| Compound | Symmetry | Theory | Volume [Å³ per atom] |
|---|---|---|---|
| Ni3NbO6 | P21/c | r²SCAN+U | 11 |
| KZn2Po2 | P21/c | r2SCAN | 32 |
| Ti2NbAl2 | Cmmm | r2SCAN | 17 |
| KSrTiRuO6 | F-43m | r²SCAN+U | 12 |